Computed values

low-density amorphous InGaZnO4 (4.75 g/cm³), O atom (neighbours Zn at 1.97 Å (which has 3 O), Zn at 2.06 Å (4 O), In at 2.13 Å (5 O), In at 2.28 Å (5 O); 5.88 Å from the defect) at an O vacancy (charge +1; the missing O was bonded to 2 In, 1 Ga and 1 Zn; nearest metals Ga at 1.9 Å, Zn at 2.4 Å, In at 2.7 Å, In at 2.8 Å and Zn at 3.4 Å) | HSE06 on r²SCAN geometries (remark: not checked against measurements; a learned potential made the glass; this form is never the stable one in HSE06) | A_iso(¹⁷O) -53.0 MHz | smallest-magnitude principal component of the oxygen-17 hyperfine interaction -38.8 MHz | oxygen-17 principal hyperfine parameter A of intermediate magnitude -39.0 MHz | ¹⁷O hyperfine coupling Azz (largest-magnitude principal value) -81.3 MHz